{"compound": "bixbyite In2O3", "space_group": "Ia-3", "system": "Fe on In's site, charge +2, spin 3/2, on the In site with 6 O at a mean 2.18 Å, about S6 symmetry, nucleus: In with 6 O at 2.11 to 2.25 Å, 3.84 Å from the atom with the most spin, mean of 6 alike", "method": "HSE06", "¹¹⁵In nuclear quadrupole coupling constant [MHz]": -153, "quadrupole asymmetry parameter": 0.28, "net spin within the atom's Voronoi cell [electrons]": 0.002, "N_s↑ − N_s↓ in the atom's PAW sphere [electrons]": 0.002, "spin-up minus spin-down p occupation in the atom's PAW sphere [electrons]": 0.002, "integrated d spin density inside the atomic PAW sphere [electrons]": -0.001}